compound & symmetry & case & functional & remark & result \\
\hline
Mg$_2$AsI & P3m1 & - & LDA & doubtful: it includes the strain energy of another functional's geometry & E$_{form}$ -0.9 eV/atom \\
copper tin oxide (CuSnO$_2$) & P4mm & - & LDA & doubtful: it includes the strain energy of another functional's geometry & E$_{form}$ -1.1 eV/atom \\
ordered Ge$_{0.8}$Si$_{0.2}$ & C2/m & neutral v$_{\mathrm{Ge}}$ defect (site 1 of 4), supercell size: 30 atoms, chemical potential limit: Si-rich & PBE & - & formation energy E$_f$ 2.6 eV \\
ordered SrSe$_{0.5}$S$_{0.5}$ & P4/nmm & neutral v$_{\mathrm{S}}$ defect (site 1 of 2), supercell size: 32 atoms, reference: pure elements & MACE-MPA-0 (machine-learned potential) & - & formation energy E$_f$ 4.9 eV \\